Simulation summary

Q: What does DFT-r2SCAN give for P_Si at the Σ11 (113)[1-10] symmetric tilt grain boundary in CaF2-type NiSi$_{2}$ (substituting on the most compressed Si site, one solute atom per 0.72 nm²) (remark: not checked against measurements)?
A: The E$_{seg}$ relative to a substitutional site in bulk NiSi$_{2}$ (negative if bound) is 0.12 eV.